Relaxed structures from a DFT study of the reaction NbF5* → NbF4* + F* on Si-terminated NbSi2(10-12) precovered with 6.5 CH3 per nm²

They can include metastable forms and reference structures, such as a clean host or a free molecule. Learned potentials proposed many of the starting structures, and made any amorphous part.

A slab (C10H30Nb27Si60), relaxed in rev-vdW-DF2 with the first 45 atoms held:
127
Lattice="14.3393 0 0 -4.658 10.7008 0 0 0 25" pbc="T T F"
Si 10.837 1.617 6
Si 6.56 2.243 6.037
Si -0.275 5.184 6
Si 9.787 5.81 6.037
Si 2.952 8.751 6
Si -1.325 9.377 6.037
Si 13.782 0.504 6.487
Si 2.67 4.071 6.487
Si 5.897 7.638 6.487
Nb 8.364 0.541 6.881
Si 4.105 1.081 6.863
Nb 11.592 4.108 6.881
Si 7.332 4.648 6.863
Nb 0.479 7.674 6.881
Si 10.559 8.215 6.863
Nb 0.284 2.986 7.313
Nb 3.511 6.553 7.313
Nb 6.738 10.12 7.313
Nb 1.702 0.082 7.744
Nb 4.929 3.648 7.744
Nb 8.156 7.215 7.744
Si 9.119 3.031 7.763
Si -1.993 6.598 7.763
Si 1.234 10.165 7.763
Si 12.238 1.901 8.138
Si 1.126 5.468 8.138
Si 4.353 9.035 8.138
Si 6.803 2.023 8.588
Si 2.526 2.649 8.626
Si 10.03 5.59 8.588
Si 5.753 6.216 8.626
Si -1.082 9.157 8.588
Si 8.981 9.783 8.626
Si 9.748 0.911 9.076
Si -1.364 4.478 9.076
Si 1.863 8.045 9.076
Nb 4.331 0.947 9.47
Si 0.071 1.487 9.451
Nb 7.558 4.514 9.47
Si 3.298 5.054 9.451
Nb 10.785 8.081 9.47
Si 6.525 8.621 9.451
Nb 10.589 3.393 9.901
Nb -0.523 6.96 9.901
Nb 2.704 10.526 9.901
Si 5.1 3.444 10.332
Nb 0.889 4.071 10.286
Si 8.319 6.988 10.321
Nb 4.105 7.63 10.32
Si -2.807 10.558 10.297
Nb 12.013 0.485 10.351
Si 8.206 2.282 10.696
Si 11.456 5.861 10.711
Si 0.286 9.418 10.672
Si 12.858 3.083 11.136
Si 5.976 6.016 11.086
Si 2.756 2.486 11.229
Si 1.77 6.645 11.192
Si 4.976 10.238 11.236
Si 9.154 9.555 11.333
Si 5.711 1.413 11.695
Si 8.936 4.861 11.729
Si -2.203 8.47 11.857
Nb 0.36 1.424 11.971
Nb 6.727 8.435 12.026
Si 10.356 1.86 12.137
Nb 3.568 4.947 12.056
Si 2.389 9.033 12.073
Si -0.672 5.474 12.217
Nb 3.361 0.237 12.31
Nb 9.809 7.278 12.397
Nb 6.513 3.854 12.48
Nb 7.909 0.831 12.833
Nb 11.238 4.352 12.793
Nb 0.1 8.017 12.816
Si 12.409 0.735 12.943
Si 1.146 3.868 12.87
Si 4.436 8.868 13.171
Si 4.159 2.56 13.264
Si 7.575 6.227 13.3
Si -3.632 9.917 13.27
Si 8.841 3.149 13.599
Si 0.987 10.366 13.619
Si 1.734 6.11 13.735
Si 5.171 6.345 13.681
Si -2.214 6.694 13.69
Si -1.021 2.966 13.794
H 6.997 9.153 14.107
C 7.343 10.198 14.344
H 9.578 7.392 14.565
C 8.641 6.803 14.81
H 8.601 0.11 14.879
H 10.855 4.329 14.943
C 4.137 9.694 14.888
H -0.018 8.332 14.976
H 8.236 10.064 14.968
H 6.543 10.627 14.963
C 9.958 3.644 15.087
C 0.522 9.313 15.181
C -3.649 9.899 15.195
H 8.034 7.519 15.383
H 3.252 9.24 15.35
H 0.594 0.157 15.539
H 10.368 2.722 15.525
H 8.991 6.008 15.477
H -2.594 9.883 15.512
C 1.823 5.81 15.634
C 5.166 6.483 15.605
C -2.112 6.812 15.611
H 4.99 9.572 15.569
C -0.758 2.703 15.681
H 10.167 9.074 15.696
H -0.218 9.906 15.741
H 0.278 2.403 15.902
H 9.362 4.16 15.853
H 2.589 5.06 15.879
H -1.278 6.17 15.936
H 1.348 9.04 15.852
H 0.845 5.43 15.969
H 5.167 5.461 16.017
H 4.264 6.995 15.969
H 6.045 7.014 15.997
H -1.923 7.826 15.987
H 12.902 1.933 16.08
H 11.305 6.437 16.082
H -0.969 3.642 16.218
H 2.031 6.734 16.194
